DFT results

## Ga$_{2}$Al$_{2}$PSb$_{2}$As [Pmm2, no. 25]
GAM results
remark: doubtful: the gap is so narrow that the bands may be inverted
effective mass of electrons: 0.15 m_0

## Rb2TeCl4I2 [I4/m]
LAK results
effective mass of electrons: 0.60 m_0

## Sn$_{4}$PtS$_{10}$ [C2/m, no. 12], 2D form, 2 layers
r²SCAN+D3(BJ) results
remark: doubtful
effective mass of electrons: 0.53 m_0

## Sn$_{3}$SiGe$_{2}$N$_{8}$ [Cm, no. 8]
HLE16 results
effective mass of electrons: 0.16 m_0

## Rb2In2As2O [C2/m]
BEEF-vdW results
effective mass of electrons: 0.15 m_0

## MgMoO$_{4}$ [C2/c, no. 15]
DFT-LDA results
effective mass of electrons: 2.71 m_0

## Pt$_{2}$SSe$_{2}$Te [P2$_{1}$, no. 4]
r²SCAN+rVV10 results
effective mass of electrons: 0.62 m_0

## Ge$_{2}$SeTe [Pmc2$_{1}$, no. 26]
TASK results
effective mass of electrons: 0.24 m_0

## GaAl$_{3}$SbPAs$_{2}$ [Amm2, no. 38]
r2SCAN meta-GGA results
effective mass of electrons: 0.27 m_0

## SrZnO$_{2}$ [R$\bar{3}$m, no. 166]
DFT (PBEsol) results
effective mass of electrons: 0.52 m_0

## SrAg$_{2}$Te$_{2}$ [C2/c, no. 15]
r2SCAN meta-GGA results
effective mass of electrons: 0.23 m_0

## In2GeTe6 [C2/c]
r2SCAN meta-GGA results
effective mass of electrons: 0.46 m_0

## Ga$_{5}$P$_{4}$As [I$\bar{4}$m2, no. 119]
r2SCAN meta-GGA results
remark: doubtful
effective mass of electrons: 0.30 m_0

## InAlS$_{2}$Se [Cmc2$_{1}$, no. 36]
rev-vdW-DF2 results
effective mass of electrons: 0.21 m_0

## Ba$_{4}$Bi$_{2}$S [I4/mmm, no. 139]
AM05 results
effective mass of electrons: 0.08 m_0

## Cs$_{4}$Rb$_{4}$TeSe$_{3}$ [I4mm, no. 107]
DFT (PBEsol) results
effective mass of electrons: 0.32 m_0

## HfZrTi$_{2}$S$_{8}$ [C2/m, no. 12], 2D form, 1 layer
r2SCAN meta-GGA results
remark: doubtful
effective mass of electrons: 0.51 m_0

## NaGeF2Br [P21/m]
HSE06 hybrid DFT results
effective mass of electrons: 0.75 m_0

## HgAlGaTe$_{2}$Se$_{2}$ [P1, no. 1]
vdW-DF3-opt1 results
effective mass of electrons: 0.12 m_0

## Mo2Se3Te [C2/m]
HISS+SOC results
effective mass of electrons: 0.52 m_0

## CaMgS$_{2}$ [Cmcm, no. 63]
PBEsol+D3(BJ) results
effective mass of electrons: 0.57 m_0

## hexagonal SrNiO3 [P63/mmc]
DFT (PBEsol) results
effective mass of electrons: 1.22 m_0

## BaP2SrZn [Cmc2_1]
r2SCAN meta-GGA results
effective mass of electrons: 0.35 m_0

## BaN$_{3}$Cl [P2$_{1}$/m, no. 11]
LAK results
effective mass of electrons: 0.98 m_0

## RbAuSeS$_{2}$ [C2/c, no. 15]
MS0 results
effective mass of electrons: 0.63 m_0

## SrPS4 [P-1]
HSE12 results
effective mass of electrons: 0.84 m_0

## NaLiSeO4 [I-4]
TASK results
effective mass of electrons: 1.06 m_0

## ScLuS$_{3}$ [Pnma, no. 62]
DFT (PBEsol) results
effective mass of electrons: 0.91 m_0

## Sn$_{6}$B$_{3}$O$_{9}$BrCl$_{2}$ [R3, no. 146]
DFT (PBEsol) results
remark: doubtful
effective mass of electrons: 0.82 m_0

## MgBeC [F$\bar{4}$3m, no. 216]
SG4 results
effective mass of electrons: 0.28 m_0

## SrCaZr2O6 [Pmn21]
DFT (PBEsol) results
effective mass of electrons: 0.82 m_0

## BiI6InRb2 [R3]
DFT-LDA results
effective mass of electrons: 0.20 m_0